DFT results

Within PET-OMat-S (machine-learned potential), IrRhAl₂ (space group P4/mmm, #123) ((001) biaxial strain, ε = +1%) is found to have a strain energy of 2.716 meV per atom and an average of the two in-plane principal stresses (tension taken as positive) of 3.253 GPa.

Within PBEsol, InGa2As2Sb (space group P3m1) (+4.5% biaxial strain in the (0001) plane) is found to have a strain energy of 36.44 meV per atom and an average of the two in-plane principal stresses (tension taken as positive) of 4.662 GPa.

NaCu₃F₇ (space group C2/c, #15) ((010) biaxial strain, ε = -1.5%) was studied in PET-OMat-S (machine-learned potential), where its strain energy equals 2.355 meV per atom and its average of the two in-plane principal stresses (tension taken as positive) equals -2.026 GPa.

gamma-CuCl (under uniaxial strain of +2% in the [001] direction, other dimensions fixed) was studied in PBE+D4, where its strain energy equals 1.426 meV per atom and its axial stress under uniaxial loading (tensile positive) equals 1.132 GPa.

paraelectric LiNbO₃ (under biaxial strain of +3% in the (0001) plane, other dimensions fixed) was studied in LDA, where its strain energy equals 18.83 meV per atom and its average of the two in-plane principal stresses (tension taken as positive) equals 9.509 GPa.

Within CHGNet 0.3.0 (machine-learned potential), K2Se3 (space group Cmc21) (-2% biaxial strain in the (010) plane) (remark: doubtful: it relaxed to a cell whose proportions differ from the given one's by over 8%) is found to have a strain energy of 0.558 meV per atom and an average of the two in-plane principal stresses (tension taken as positive) of -0.124 GPa.

Within PBE, tetragonal WO₃ (space group P4/ncc, #130) ((100) biaxial strain, ε = -3%) is found to have a strain energy of 16.15 meV per atom and an average of the two in-plane principal stresses (tension taken as positive) of -6.340 GPa.

Ba₂ZrPbO₆ (space group P4/mmm, #123) (under uniaxial strain of +2% in the [001] direction, other dimensions fixed) was studied in SevenNet-0 (machine-learned potential), where its strain energy equals 4.268 meV per atom and its axial stress under uniaxial loading (tensile positive) equals 4.131 GPa.

Within SevenNet-0 (machine-learned potential), Zr₂VRu₃Si₃ (space group Amm2, #38) ((001) biaxial strain, ε = -1%) is found to have a strain energy of 1.849 meV per atom and an average of the two in-plane principal stresses (tension taken as positive) of -1.925 GPa.

Within PBE, HfO2 (space group C2/m) (+1.6% biaxial strain in the (100) plane, other dimensions held) is found to have a strain energy of 8.479 meV per atom and an average of the two in-plane principal stresses (tension taken as positive) of 5.908 GPa.

ordered CdS₀.₅Se₀.₅ (space group P4̄m2, #115) (under uniaxial strain of +2% in the [100] direction) was studied in PBE, where its strain energy equals 1.403 meV per atom and its axial stress under uniaxial loading (tensile positive) equals 0.889 GPa.

α-LiGaO2 (space group R-3m) (-1.5% uniaxial strain along [0001], other dimensions held) was studied in PBEsol, where its strain energy equals 1.591 meV per atom and its axial stress under uniaxial loading (tensile positive) equals -3.291 GPa.

ordered BiSbS₀.₅Te₂.₅ (space group Pm, #6) (under uniaxial strain of +4.5% in the [100] direction, other dimensions fixed) was studied in PBE+D3(BJ), where its strain energy equals 13.25 meV per atom and its axial stress under uniaxial loading (tensile positive) equals 2.832 GPa.

Within PET-OMAD-S (machine-learned potential), LaAgOS (space group P3m1) (+3.6% uniaxial strain along [1-100]) is found to have a strain energy of 3.661 meV per atom and an axial stress under uniaxial loading (tensile positive) of 1.081 GPa.

Within r2SCAN, Ba₂LaNbO₆ (space group C2/m, #12) ((010) biaxial strain, ε = -0.75%) is found to have a strain energy of 1.479 meV per atom and an average of the two in-plane principal stresses (tension taken as positive) of -1.773 GPa.

double perovskite Sr₂MgWO₆ (space group I4/m, #87) ((001) biaxial strain, ε = -2%) was studied in revPBE+SOC, where its strain energy equals 6.895 meV per atom and its average of the two in-plane principal stresses (tension taken as positive) equals -4.362 GPa.

Within SevenNet-l3i5+D3(BJ) (machine-learned potential), LaBiO₃ (space group R3c, #161) (under uniaxial strain of +1% in the [0001] direction) is found to have a strain energy of 0.230 meV per atom and an axial stress under uniaxial loading (tensile positive) of 0.434 GPa.

Within r2SCAN+SOC, NiAs-type SnCu (under uniaxial strain of -4.5% in the [0001] direction) (remark: doubtful) is found to have a strain energy of 18.93 meV per atom.

ordered W₀.₅Mo₀.₅O₃ (space group Pmm2, #25) (under uniaxial strain of -0.75% in the [001] direction) was studied in SevenNet-l3i5 (machine-learned potential), where its strain energy equals 0.396 meV per atom and its axial stress under uniaxial loading (tensile positive) equals -1.196 GPa.

Within MACE-MPA-0 (machine-learned potential), YSc₂InN₄ (space group Pmmm, #47) ((100) biaxial strain, ε = +3%) is found to have a strain energy of 25.98 meV per atom and an average of the two in-plane principal stresses (tension taken as positive) of 10.30 GPa.

NiAs-type PtSn (space group P63/mmc) (+1% uniaxial strain along [11-20]) was studied in WC (remark: doubtful: it includes the strain energy of another functional's geometry), where its strain energy equals 1.329 meV per atom.

ZnIn₂Te₄ (space group I4̄, #82) ((001) biaxial strain, ε = +0.8%) was studied in PBE+D3, where its strain energy equals 0.555 meV per atom and its average of the two in-plane principal stresses (tension taken as positive) equals 0.322 GPa.

Within PBEsol, vacancy-ordered double perovskite Cs₂SnCl₆ (under uniaxial strain of +2.4% in the [001] direction) is found to have a strain energy of 0.544 meV per atom and an axial stress under uniaxial loading (tensile positive) of 0.302 GPa.

Within MACE-MPA-0 (machine-learned potential), CuTaS₃ (space group Pnma, #62) (under biaxial strain of +1.5% in the (001) plane, other dimensions fixed) is found to have a strain energy of 3.122 meV per atom and an average of the two in-plane principal stresses (tension taken as positive) of 1.565 GPa.

Within PET-MAD-S 1.6 (machine-learned potential), ordered In₀.₅Al₀.₅P (space group P3m1, #156) ((112̄0) biaxial strain, ε = +2%) is found to have a strain energy of 8.263 meV per atom and an average of the two in-plane principal stresses (tension taken as positive) of 2.814 GPa.

Within PBE, HfSnSi₂O₈ (space group P2, #3) ((010) biaxial strain, ε = -1%) is found to have a strain energy of 1.913 meV per atom and an average of the two in-plane principal stresses (tension taken as positive) of -2.474 GPa.

Within PET-MAD-S 1.6 (machine-learned potential), Pd6Ge2Si (space group P-6) (-2.4% biaxial strain in the (0001) plane) is found to have a strain energy of 5.459 meV per atom and an average of the two in-plane principal stresses (tension taken as positive) of -2.636 GPa.

ordered GaTe₀.₅Se₀.₂₅S₀.₂₅ (space group P3m1, #156) ((0001) biaxial strain, ε = -1.2%) was studied in PET-MAD-S 1.6+D3(BJ) (machine-learned potential), where its strain energy equals 2.683 meV per atom and its average of the two in-plane principal stresses (tension taken as positive) equals -1.340 GPa.

Within revPBE, TaAl (space group P4/mmm, #123) (under uniaxial strain of +2% in the [001] direction) is found to have a strain energy of 3.287 meV per atom and an axial stress under uniaxial loading (tensile positive) of 3.473 GPa.

Within PET-OMat-S (machine-learned potential), AgTaO₃ (space group Pm3̄m, #221) ((001) biaxial strain, ε = +4.5%) is found to have a strain energy of 63.72 meV per atom and an average of the two in-plane principal stresses (tension taken as positive) of 16.12 GPa.

RuCo₂NiSi₈ (space group R3m, #160) (under uniaxial strain of -1% in the [0001] direction) was studied in MACE-MPA-0 (machine-learned potential), where its strain energy equals 0.691 meV per atom and its axial stress under uniaxial loading (tensile positive) equals -1.639 GPa.

Within PBE, a 2D sheet of CuTe (+1.5% in-plane biaxial strain) (remark: doubtful) is found to have a strain energy of 2.219 meV per atom.